U2Pd2In [P4/mbm], (100) surface, 3.7 Å film | GGA-PBEsol | average nearest-neighbor distance 2.726 Å | distance between the top and bottom atomic planes of the slab 2.551 Å | min. internuclear distance 2.622 Å
BiInO2 [P63/mmc, No. 194], (10-10) face, 8.7 Å film | r²SCAN | average nearest-neighbor distance 2.212 Å | distance between the top and bottom atomic planes of the slab 7.844 Å | min. internuclear distance 2.110 Å
Ti2ZrHfAs2 [I4mm, No. 107], (100) face, 3.7 Å film | r²SCAN | average nearest-neighbor distance 2.669 Å | distance between the top and bottom atomic planes of the slab 2.479 Å | min. internuclear distance 2.619 Å
ZrHf3S4Te4 [Pm, No. 6], 2D slab, 1 layer | r²SCAN+D3(BJ) | average nearest-neighbor distance 2.645 Å | geometric thickness (center to center of the outermost atoms) 4.009 Å | lattice constant a 3.770 Å | b lattice parameter 13.13 Å